Computed values

formula; system; functional; remark; result
InGaZnO4 in the amorphous phase; "O atom (bonded to 1 In, 1 Ga and 2 Zn; 2.82 Å from the defect) at an O vacancy holding one H (charge +1; as H on metal; the missing O was bonded to 2 In, 1 Ga and 1 Zn; nearest metals Ga at 1.7 Å, In at 2.4 Å, Zn at 2.6 Å, In at 2.8 Å and Zn at 3.2 Å)"; r²SCAN; "not checked against measurements; a learned potential made the glass; without the cell's charged background, about 0.2 eV higher per unit of positive charge; with the core hole its sign may differ"; "O 1s binding energy shift in the initial-state approximation, relative to the O mean in the pristine film 0.07 eV; initial-state oxygen 1s core-electron binding energy minus that of the same atom without the defect 0.03 eV"
amorphous InGaZnO_x (In/Ga/Zn molar ratio 1/2/1); "O atom (bonded to 1 In and 2 Ga; 2.69 Å from the defect) at interstitial H (charge -1; as a hydroxyl; nearest metals Ga at 2.3 Å, Zn at 2.3 Å, In at 2.6 Å, Ga at 2.8 Å and Ga at 3.0 Å)"; r²SCAN; "not checked against measurements; a learned potential made the glass; it may ionize in a larger cell; metals trap two of the electrons, and in HSE06 such forms are almost never as stable as charge +1; without the cell's charged background, about 0.2 eV higher per unit of positive charge; with the core hole its sign may differ"; "O 1s binding energy shift in the initial-state approximation, relative to the O mean in the pristine film -0.06 eV; initial-state oxygen 1s core-electron binding energy minus that of the same atom without the defect 0.11 eV"
amorphous In-Zn oxide (In:Zn = 1:1); "O atom (bonded to 1 In and 3 Zn; 3.09 Å from the defect) at an O vacancy holding one H (charge +1; as H on metal; the missing O was bonded to 4 In; nearest metals In at 2.1 Å, In at 2.2 Å, In at 2.2 Å, In at 2.4 Å and Zn at 3.5 Å)"; r²SCAN; "not checked against measurements; a learned potential made the glass; without the cell's charged background, about 0.2 eV higher per unit of positive charge; with the core hole its sign may differ"; "O 1s binding energy shift in the initial-state approximation, relative to the O mean in the pristine film 0.05 eV; initial-state oxygen 1s core-electron binding energy minus that of the same atom without the defect -0.03 eV"
amorphous In3GaZn2O8 with an amorphous Al2O3 overlayer; model's only O atom bonded to two Al, one Ga and one In in the amorphous Al2O3 in a stack; PBEsol on HSE06 geometries; "atoms' shifts narrowly missed their lab check; one small model of the interface; includes this model's interface dipole"; initial-state ΔEB(O 1s) relative to the mean EB inside amorphous In3GaZn2O8 0.21 eV
amorphous InGaZnO_x (In/Ga/Zn molar ratio 2/1/2); "O atom (neighbours Zn at 1.88 Å (which has 3 O), Zn at 1.94 Å (4 O), In at 2.03 Å (6 O); 3.02 Å from the defect) at an O vacancy (charge 0; the missing O was bonded to 1 In and 3 Zn; nearest metals Zn at 1.5 Å, Zn at 1.6 Å, In at 2.0 Å, Zn at 3.1 Å and Ga at 3.6 Å)"; r²SCAN; "not checked against measurements; a learned potential made the glass; with the core hole its sign may differ"; "O 1s binding energy shift in the initial-state approximation, relative to the O mean in the pristine film -0.51 eV; initial-state oxygen 1s core-electron binding energy minus that of the same atom without the defect -0.54 eV"
amorphous InGaZnO_x (In/Ga/Zn molar ratio 4/2/3); "O atom (bonded to 1 In, 1 Ga and 1 Zn; to 2 In, 1 Ga and 1 Zn without the defect; 2.70 Å from the defect) at an O vacancy holding one H (charge -1; as H on metal; the missing O was bonded to 2 In and 2 Zn; nearest metals In at 2.1 Å, Zn at 2.2 Å, Zn at 2.3 Å, In at 2.4 Å and In at 2.8 Å)"; r²SCAN; "not checked against measurements; a learned potential made the glass; it may ionize in a larger cell; metals trap two of the electrons, and in HSE06 such forms are almost never as stable as charge +1; without the cell's charged background, about 0.2 eV higher per unit of positive charge; with the core hole its sign may differ"; "O 1s binding energy shift in the initial-state approximation, relative to the O mean in the pristine film 0.30 eV; initial-state oxygen 1s core-electron binding energy minus that of the same atom without the defect -0.12 eV"
amorphous InGaO_x (In/Ga = 1/5); "O atom (bonded to 1 In and 2 Ga; 3.66 Å from the defect) at interstitial H (charge +1; as a hydroxyl; nearest metals Ga at 2.3 Å, Ga at 2.6 Å, Ga at 2.6 Å, Ga at 2.7 Å and Ga at 2.9 Å)"; r²SCAN; "not checked against measurements; a learned potential made the glass; without the cell's charged background, about 0.2 eV higher per unit of positive charge; with the core hole its sign may differ"; "O 1s binding energy shift in the initial-state approximation, relative to the O mean in the pristine film -0.20 eV; initial-state oxygen 1s core-electron binding energy minus that of the same atom without the defect 0.04 eV"
amorphous InGaZnO_x (In/Ga/Zn molar ratio 2/1/1); "O atom (bonded to 2 Ga and 2 Zn; 3.79 Å from the defect) at an O vacancy (charge +2; the missing O was bonded to 2 In and 2 Zn; nearest metals Zn at 2.2 Å, Zn at 2.4 Å, In at 2.5 Å, In at 2.7 Å and Ga at 2.9 Å)"; r²SCAN; "not checked against measurements; a learned potential made the glass; includes a lasting rearrangement of the glass; without the cell's charged background, about 0.2 eV higher per unit of positive charge; with the core hole its sign may differ"; "O 1s binding energy shift in the initial-state approximation, relative to the O mean in the pristine film 0.64 eV; initial-state oxygen 1s core-electron binding energy minus that of the same atom without the defect 0.25 eV"